Computed values

## Cd<sub>3</sub>Zn<sub>3</sub>S<sub>2</sub>SeTe<sub>3</sub> (space group Cm, monoclinic)
revPBE0 results
remark: doubtful: it includes the strain energy of another functional's geometry
mixing enthalpy with respect to Cm Cd<sub>6</sub>S<sub>2</sub>SeTe<sub>3</sub> and Cm Zn<sub>6</sub>S<sub>2</sub>SeTe<sub>3</sub>: 2.386 meV atom⁻¹